Formula; Case; Functional; Remark; Emission bandwidth at 0 K for electron capture by a center of charge +2 [eV]
wurtzite aluminium nitride; Mg-vacancy pair (Mg_Al–V_Al), total spin moment of 2 μB in the +2 charge state and 1 μB in the +1 charge state, with a metastable structure in the +1 charge state; DFT-r2SCAN; "the same atoms are lower as another defect; one charge is never the lowest (negative U); such values missed their lab check"; 0.50